Simulation summary

HSE06 on r²SCAN geometries predicts that a Ga atom (bonded to 4 O at 1.81 to 1.85 Å) in amorphous InGaZnO4 (defect-free, quenched sample 6) (remark: such values missed their lab check; a learned potential made the glass) has a quadrupole interaction constant C_Q of the ⁷¹Ga nucleus of 8.5 MHz.